* Ti$_{2}$SiC (space group P4/mmm, tetragonal), -1% uniaxial deformation along [100]: DFT (PBEsol) lowest Γ-point phonon frequency excluding acoustic modes (imaginary reported as negative) 53.33 cm⁻¹
* HgO$_{2}$ (mercuric peroxide) (space group Pa-3, cubic), pressure: 10 GPa: DFT (r2SCAN) lowest Γ-point phonon frequency excluding acoustic modes (imaginary reported as negative) 15.49 cm⁻¹
* CuAu-ordered GaAlAs$_{2}$ (space group P-4m2, tetragonal): DFT (r2SCAN) lowest Γ-point phonon frequency excluding acoustic modes (imaginary reported as negative) 89.61 cm⁻¹, mean phonon thermal conductivity κ$_{ph}$ at a temperature of 300 K 44.22 W/m·K, κ$_{L}$ perpendicular to c at 300 K 45.94 W/m·K, lattice thermal conductivity (κ$_{xx}$ + κ$_{yy}$ + κ$_{zz}$)/3 at 300 K with one isotope per element 45.08 W/m·K; vs measured: Al0.5Ga0.5As (alloy, F-43m): thermal conductivity = 11 W/(m K) (alloy)
* Ba2BiTaO6 (space group C2/m), +2% uniaxial strain along [001], other dimensions held: DFT (PBEsol) lowest Γ-point phonon frequency excluding acoustic modes (imaginary reported as negative) 60.56 cm⁻¹, average ε$_{∞}$ 5.703, directionally averaged long-wavelength refractive index 2.388
* Ti$_{6}$Ga$_{2}$O (space group P-3m1, trigonal): DFT (r2SCAN) lowest Γ-point phonon frequency excluding acoustic modes (imaginary reported as negative) 86.54 cm⁻¹
* 2H-tungsten(IV) telluride, +2% uniaxial deformation along [0001]: rev-vdW-DF2 lowest Γ-point phonon frequency excluding acoustic modes (imaginary reported as negative) 19.56 cm⁻¹, mean phonon thermal conductivity κ$_{ph}$ at a temperature of 300 K 15.42 W/m·K, κ$_{L}$ perpendicular to c at 300 K 22.45 W/m·K, c-axis component of the lattice thermal conductivity tensor at 300 K 1.373 W/m·K, lattice thermal conductivity (κ$_{xx}$ + κ$_{yy}$ + κ$_{zz}$)/3 at 300 K with one isotope per element 15.87 W/m·K
* wurtzite beryllium monoxide (space group P6$_{3}$mc, hexagonal), +2.25% shear deformation between [1-100] and [11-20]: PBEsol+D3(BJ) lowest Γ-point phonon frequency excluding acoustic modes (imaginary reported as negative) 321.2 cm⁻¹, average ε$_{∞}$ 3.126, directionally averaged long-wavelength refractive index 1.768; vs measured: unstrained BeO (P63mc): electronic permittivity = 2.9 (from n squared); unstrained BeO (bromellite (wurtzite type), P63mc): refractive index = 1.719 (at 589 nm)
* BaSrCa2Bi2O (space group I4mm): hybrid DFT (HSE06) lowest Γ-point phonon frequency excluding acoustic modes (imaginary reported as negative) 52.97 cm⁻¹